Simulation summary

1. ordered Al0.75In0.25 (#221), ε_biax = -0.75% in the (111) plane: DFT-LDA frequency of the lowest Γ-point optical mode (negative values denote imaginary frequencies) 82.67 cm-1
2. Cu3InO2 (#166), +3.6% biaxial strain in (0001), no Poisson relaxation: CHGNet 0.3.0 (machine-learned potential) frequency of the lowest Γ-point optical mode (negative values denote imaginary frequencies) -58.78 cm-1